Calculated properties

Within r2SCAN+D3(BJ), K$_{2}$SI$_{3}$Br$_{3}$ (space group Fmm2) (+2.4% (001) biaxial strain, out-of-plane dimension fixed) is found to have a CBM effective mass of 0.35 m0.
Li2InAsI6 (space group R-3) was studied in PBEsol, where its CBM effective mass equals 0.42 m0.
cubic perovskite lead(II) titanate was studied in LDA (remark: doubtful), where its CBM effective mass equals 0.66 m0.
Within PBEsol, Mg$_{2}$CdHgSe$_{4}$ (space group I-42m) is found to have a CBM effective mass of 0.11 m0.
MgSiSbAs (space group I212121) was studied in PBEsol, where its CBM effective mass equals 0.14 m0.
Within r2SCAN, 36H-carborundum (space group P3m1) (+6.75% shear deformation between [0001] and [11-20]) is found to have a CBM effective mass of 0.55 m0. Experiment gives unstrained SiC (phase not stated) an electron mass of 0.6 m_e.
Within PBEsol, Li$_{2}$HgSiSe$_{4}$ (space group Aem2) is found to have a CBM effective mass of 0.23 m0.
Within HSEsol, AgSbSeS (space group R3m) is found to have a CBM effective mass of 0.20 m0.